Simulation summary

Q: What does MACE-MPA-0 (machine-learned potential) give for a Hf(In)^{0} center (site 3 of 3) in ScHf4In5 (P4/mmm) (40-atom cell, chemical potentials of the pure elements)?
A: The formation energy is 0.09 eV.

Q: What does AM05 give for the (110) Sr2HgGe surface (Fm-3m) (t_film = 5.5 Å)?
A: The electron affinity is 1.65 eV.

Q: What does GGA-PBEsol give for Rb2VCl3F (Immm) (remark: not the ground state)?
A: The V/N is 24.2 Å3/atom.

Task: estimate the MACE-MPA-0 (machine-learned potential) result for a neutral Te vacancy (next to 4 Mg) in Mg2Cd3Se2Te3 (Imm2) (30-atom cell, from the pure elements).
Answer: formation energy 3.77 eV

Task: estimate the r2SCAN+SOC result for B19 TiPt (Pmma).
Answer: density of states within about 0.2 eV of the Fermi energy 0.838 states/eV per atom and Fermi-surface average of vF 3.619 10⁵ m/s

Q: What does HSE give for an Al(Mg) center in MgZrCo4 (F-43m) (substitution level 1/4) (remark: doubtful: it includes the strain energy of another functional's geometry)?
A: The ΔE_sub is -1.00 eV.

Q: What does PET-MAD-S 1.6 (machine-learned potential) give for CaScHf2N4 (Imma)?
A: The VRH shear modulus G is 159.3 GPa, the VRH Young's modulus is 377.8 GPa, the ν_VRH is 0.185, the longitudinal acoustic velocity (polycrystalline average) is 6.963 km s⁻¹, the polycrystalline transverse sound velocity is 4.327 km s⁻¹ and the Debye temperature from elastic constants is 617.8 K.

Task: estimate the r2SCAN+D3(BJ) result for a V(B)^{0} center (site 1 of 2) in ordered Ga0.5Al0.5BP2 (Cm) (32-atom simulation cell).
Answer: calculated maximum gap around the Fermi energy 0.706 eV and calculated electronic gap between occupied and empty levels 0.000 eV

Q: What does HSE give for the (100) WTaAs3 surface (C2/m) (t_film = 22.1 Å)?
A: The density of states within about 0.2 eV of the Fermi energy is 0.326 states/eV per atom.

Task: estimate the GGA-PBEsol result for the (11-20) La2NiTiO6 surface (R-3) (t_film = 5.6 Å) (remark: not the ground state).
Answer: magnetic moment per atom 0.20 Bohr magnetons per atom

Q: What does HSE give for the (110) MnFe5Ni4 surface (P4mm) (t_film = 5.2 Å)?
A: The calculated Eg is 0.00 eV.

Q: What does WC give for the (010) surface of CuPbAsO4 (P-1) (11.4 Å film) (remark: doubtful: it includes the strain energy of another functional's geometry)?
A: The γ_surf is 0.36 J m⁻².

Task: estimate the LDA result for P substituting for S (site 1 of 2) in GaAlS3 (R32) (1 in 24) (remark: doubtful).
Answer: calculated maximum gap around the Fermi energy 0.791 eV

Task: estimate the r²SCAN result for a V(Ga)^{0} center (site 1 of 3) in Mg2NiGa8 (P4/mmm) (33-atom simulation cell).
Answer: mean outward NN displacement Δr around the defect -0.153 Å and maximum displacement of a host atom from its unrelaxed position 0.942 Å

Task: estimate the GGA-PBEsol result for KTlHgSnTe4 (I222).
Answer: ΔEf -0.38 eV atom⁻¹

Q: What does LDA give for the (100) surface of Ag2CuSnSe4 (I-42m) (11.4 Å film) (remark: doubtful: it includes the strain energy of another functional's geometry)?
A: The γ_surf is 0.67 J m⁻².

Q: What does PET-MAD-S 1.6 (machine-learned potential) give for Ir2RhAl4 (P2/m)?
A: The bulk modulus B0 is 167 GPa.

Q: What does r²SCAN give for a Mg(Ag) center (site 4 of 5) in Ag5CuAl4 (Pm) (substitution level 1/20)?
A: The cell length a is 2.871 Å, the length of lattice vector b is 4.523 Å, the length of lattice vector c is 12.34 Å, the mean dopant–neighbour distance over the 12 closest atoms is 2.864 Å and the relative change in volume per atom is 0.385 %.

Q: What does GGA-PBEsol give for Fr2Sb2As (Fmmm)?
A: The ΔEf is -0.30 eV atom⁻¹.

Task: estimate the optB88-vdW result for a H(i)^{0} center in Ni4CuIn (F-43m) (24-atom simulation cell) (remark: not the ground state; doubtful).
Answer: density of states within about 0.4 eV of the Fermi energy 0.931 states/eV per atom

Q: What does r²SCAN give for a two-dimensional crystal of ordered ZrSe1.5Te0.5 (C2/m) (1L) (remark: doubtful: it includes the strain energy of another functional's geometry)?
A: The ΔEf is -1.43 eV atom⁻¹.

Q: What does LDA give for ordered Cd0.8Hg0.2Se0.2Te0.8 (P1)?
A: The me* is 0.03 m_0.

Task: estimate the HSE result for the (100) surface of BeAg2SnS4 (I-42m) (7.9 Å film).
Answer: electron affinity 4.24 eV

Q: What does HISS give for the (100) AlB2N2P surface (I-4m2) (t_film = 4.5 Å)?
A: The calculated Eg is 0.00 eV.